Calculated properties

## Na2Zn(OH)4 [P21/c], (001) surface, ending in H (out of OH) over O, H, Na, O (out of OH) and Zn
DFT (r2SCAN) results
γ_surf: 0.4 J/m2

## CuGeF6 [P-1], (111) face, outermost layer F, subsurface 2 F
DFT (r2SCAN) results
γ_surf: 0.4 J/m2

## Ba3In2P4 [C2/c], (110) face, outermost layer InP, subsurface Ba
r2SCAN+rVV10 results
γ_surf: 0.8 J/m2

## tellurium dioxide [C2/c], (010) face, outermost layer Te, subsurface 2 O
r2SCAN+rVV10 results
γ_surf: 0.4 J/m2

## Tl2Au2P2Se6 [C2/m], (100) face, outermost layer Tl, subsurface Se and 2 Se
r2SCAN+rVV10 results
γ_surf: 0.4 J/m2

## TiRhIrZn [F-43m], (100) face, outermost layer a half layer of TiZn, subsurface RhIr
DFT (r2SCAN) results
γ_surf: 2.8 J/m2

## rock-salt magnesium oxide, (100) face, outermost layer MgO, subsurface MgO
DFT (r2SCAN) results
γ_surf: 1.1 J/m2
observed: surface energy = 1.2 J/m² ((100) face, fracture energy, fracture experiments)

## HfRhGa [P-62m], (10-10) face, outermost layer a half layer of HfRhGa, subsurface Ga
DFT (r2SCAN) results
γ_surf: 2.1 J/m2

## K2VO2F3 [Pnma], (101) face, outermost layer 2 O, subsurface K
DFT (r2SCAN) results
γ_surf: 0.3 J/m2

## CuAl2-type iron distannide, (110) face, outermost layer a half layer of Sn, subsurface Sn
DFT (r2SCAN) results
γ_surf: 0.8 J/m2

## α-cobalt [P63/mmc], (10-11) face, outermost layer Co, subsurface Co
DFT (r2SCAN) results
γ_surf: 2.5 J/m2
observed: Co (β (HCP), P63/mmc): mean surface energy = 2.1 J/m²

## Ba3Bi2Te2S4 [R-3m], (0001) surface, ending in Te over Bi
r2SCAN+rVV10 results
γ_surf: 0.1 J/m2

## LaPdIn2 [Cmcm], (001) face, outermost layer In, subsurface LaPd
DFT (r2SCAN) results
γ_surf: 1.1 J/m2

## AgCuIn2S4 [I-42m], (102) face, outermost layer S, subsurface AgCuIn2S2
DFT (r2SCAN) results
γ_surf: 0.5 J/m2

## Heusler DyPd2Sn, (100) face, outermost layer a half layer of Pd, subsurface DySn
DFT (r2SCAN) results
γ_surf: 1.3 J/m2

## Cd2GeP4 [Pnma], (100) surface, ending in Cd2GeP2 over 2 P
DFT (r2SCAN) results
γ_surf: 0.6 J/m2

## ScCrC2 [P63/mmc], (10-10) surface, ending in Cr (out of CrC2) over 2 C (out of CrC2) and 2 Sc
DFT (r2SCAN) results
γ_surf: 1.9 J/m2

## Ho(TeO3)Cl [Pnma], (010) face, outermost layer O, subsurface HoTeOCl
DFT (r2SCAN) results
γ_surf: 0.5 J/m2

## hcp iron, (0001) face, outermost layer Fe, subsurface Fe
DFT (r2SCAN) results
γ_surf: 2.3 J/m2
observed: Fe (phase not stated): mean surface energy = 1.95 J/m² (crystal-vapor)

## CuBe2GaSe4 [I-42m], (101) face, outermost layer a half layer of Cu, subsurface Se
DFT (r2SCAN) results
γ_surf: 0.6 J/m2

## Al4SbAs3 [P-43m], (210) face, outermost layer a half layer of SbAs, subsurface Al
r2SCAN+rVV10 results
γ_surf: 1.3 J/m2

## Fe2(SO4)3 [R-3], (0001) surface, ending in Fe over 3 O
r2SCAN+U results
γ_surf: 0.8 J/m2

## FeB-type hafnium monosilicide, (100) face, outermost layer Hf, subsurface Si
DFT (r2SCAN) results
γ_surf: 2.6 J/m2

## Ba3Ga4Si2 [C2/m], (20-1) face, outermost layer Ga, subsurface Ba
DFT (r2SCAN) results
γ_surf: 0.9 J/m2